Au4Se4Br3Cl (P1, No. 1) was studied in PET-OMAD-S+D3(BJ) (machine-learned potential), where its speed of sound (shear waves, polycrystal) equals 1.222 km/s and its θD from the mean sound velocity equals 140.1 K.

CdZn3Se2STe (Cm, No. 8) was studied in Stillinger-Weber (force field), where its speed of sound (shear waves, polycrystal) equals 2.490 km/s and its θD from the mean sound velocity equals 284.8 K.

NaPS2 (Cc, No. 9) was studied in DFT (PBEsol), where its speed of sound (shear waves, polycrystal) equals 1.887 km/s and its θD from the mean sound velocity equals 223.1 K.

the calcium tin lead selenide Ca3SnPb2Se6 (C2/m, No. 12) was studied in DFT (PBEsol), where its speed of sound (shear waves, polycrystal) equals 2.257 km/s and its θD from the mean sound velocity equals 250.1 K.

Within PET-OMat-S (machine-learned potential), MgZnSeTe (Cc) is found to have a speed of sound (shear waves, polycrystal) of 2.074 km/s and a θD from the mean sound velocity of 226.3 K.

Within PET-OMAD-S (machine-learned potential), Hf2PdPt5 intermetallic (I4/mmm, No. 139) is found to have a speed of sound (shear waves, polycrystal) of 2.394 km/s and a θD from the mean sound velocity of 317.3 K.

Within DFT (PBEsol), the lead tin zinc telluride Pb2Sn2ZnTe5 (P3m1, No. 156) is found to have a speed of sound (shear waves, polycrystal) of 1.715 km/s and a θD from the mean sound velocity of 179.3 K.

Within MACE-MPA-0 (machine-learned potential), BaSrCd4Ag2Zn2 (Amm2, No. 38) is found to have a speed of sound (shear waves, polycrystal) of 1.429 km/s and a θD from the mean sound velocity of 161.5 K.

the calcium aluminum oxide CaAl2O4 (Cmcm, No. 63) was studied in DFT (PBEsol), where its speed of sound (shear waves, polycrystal) equals 5.447 km/s and its θD from the mean sound velocity equals 850.0 K.

Within r2SCAN meta-GGA, ordered Si0.5Sn0.5 (I212121, No. 24) is found to have a speed of sound (shear waves, polycrystal) of 3.030 km/s and a θD from the mean sound velocity of 333.8 K.

Within SevenNet-0 (machine-learned potential), LiCuGa2Se3S (P1) is found to have a speed of sound (shear waves, polycrystal) of 2.043 km/s and a θD from the mean sound velocity of 242.1 K.

Fe3RuAl8 (Immm) was studied in DFT (PBEsol) (remark: doubtful: it relaxed to a cell whose proportions differ from the given one's by over 8%), where its speed of sound (shear waves, polycrystal) equals 4.686 km/s and its θD from the mean sound velocity equals 659.1 K.

Within r2SCAN meta-GGA, the strontium lead hafnium sulfide SrPbHf2S6 (Imm2, No. 44) is found to have a speed of sound (shear waves, polycrystal) of 2.326 km/s and a θD from the mean sound velocity of 270.5 K.

Within PET-OMAD-S (machine-learned potential), Ag2Au4In intermetallic (Cm, No. 8) is found to have a speed of sound (shear waves, polycrystal) of 1.312 km/s and a θD from the mean sound velocity of 170.8 K.

Within HISS, Lu2Ge2O7 (C2/m, No. 12) is found to have a speed of sound (shear waves, polycrystal) of 2.985 km/s and a θD from the mean sound velocity of 418.1 K.

CsKIn2O2 (Cm) was studied in DFT-LDA, where its speed of sound (shear waves, polycrystal) equals 1.738 km/s and its θD from the mean sound velocity equals 199.6 K.